Simulation summary

r2SCAN+rVV10 gives BeCdSn2As4 (I-4) a shear modulus of 34 GPa and a Young's modulus of 87 GPa.